Calculated properties

* Sr2GaNbO6 (I4/m): DD-r²SCANH with spin-orbit coupling excess of the least direct gap over the band gap by DD-r2SCANH 0.00 eV
* Sr2PbSe3 (I4/mmm): DD-r²SCANH with spin-orbit coupling excess of the least direct gap over the band gap by DD-r2SCANH 0.00 eV
* RbCaF3 (Pnma): DD-r²SCANH with spin-orbit coupling excess of the least direct gap over the band gap by DD-r2SCANH 0.00 eV
* YbZrO3 (R3c): DD-r²SCANH with spin-orbit coupling excess of the least direct gap over the band gap by DD-r2SCANH 0.04 eV
* KAgTe (P63/mmc): DD-r²SCANH with spin-orbit coupling excess of the least direct gap over the band gap by DD-r2SCANH 0.00 eV
* PbLuCuSe3 (Cmcm): DD-r²SCANH with spin-orbit coupling excess of the least direct gap over the band gap by DD-r2SCANH 0.40 eV
* Ba2SnGeO6 (Fm-3m): DD-r²SCANH with spin-orbit coupling excess of the least direct gap over the band gap by DD-r2SCANH 0.00 eV
* MgCd2TeO6 (P21/c): DD-r²SCANH with spin-orbit coupling excess of the least direct gap over the band gap by DD-r2SCANH 0.00 eV
* LiNbWO6 (R3): DD-r²SCANH with spin-orbit coupling excess of the least direct gap over the band gap by DD-r2SCANH 0.04 eV
* Tl3AsO4 (P63): DD-r²SCANH with spin-orbit coupling excess of the least direct gap over the band gap by DD-r2SCANH 0.27 eV
* LiSbS2 (C2/c): DD-r²SCANH with spin-orbit coupling excess of the least direct gap over the band gap by DD-r2SCANH 0.03 eV
* LaNbO4 (P21): DD-r²SCANH with spin-orbit coupling excess of the least direct gap over the band gap by DD-r2SCANH 0.02 eV
* Li2Al2SiS6 (Fdd2): DD-r²SCANH excess of the least direct gap over the band gap by DD-r2SCANH 0.21 eV
* Lu2ZrH2O4 (I4/mmm): DD-r²SCANH with spin-orbit coupling excess of the least direct gap over the band gap by DD-r2SCANH 1.07 eV
* Cs3AuO (P63/mmc): DD-r²SCANH with spin-orbit coupling excess of the least direct gap over the band gap by DD-r2SCANH 0.00 eV
* K4S3Cl2 (Pnma): DD-r²SCANH excess of the least direct gap over the band gap by DD-r2SCANH 0.05 eV
* Na2Ca3AgAs3 (Amm2): DD-r²SCANH with spin-orbit coupling excess of the least direct gap over the band gap by DD-r2SCANH 0.00 eV
* Pb3TeO4I2 (Amm2): DD-r²SCANH with spin-orbit coupling excess of the least direct gap over the band gap by DD-r2SCANH 0.36 eV
* Hf3GeO8 (P2): DD-r²SCANH with spin-orbit coupling excess of the least direct gap over the band gap by DD-r2SCANH 0.22 eV
* TiWO2(PO4)2 (P1): DD-r²SCANH with spin-orbit coupling excess of the least direct gap over the band gap by DD-r2SCANH 0.08 eV
* KSbS2 (C2/c): DD-r²SCANH with spin-orbit coupling excess of the least direct gap over the band gap by DD-r2SCANH 0.00 eV
* KYCdTe3 (R3m): DD-r²SCANH with spin-orbit coupling excess of the least direct gap over the band gap by DD-r2SCANH 0.33 eV
* TlLuSe2 (R-3m): DD-r²SCANH with spin-orbit coupling excess of the least direct gap over the band gap by DD-r2SCANH 1.14 eV
* Na5YO4 (Immm): DD-r²SCANH with spin-orbit coupling excess of the least direct gap over the band gap by DD-r2SCANH 0.00 eV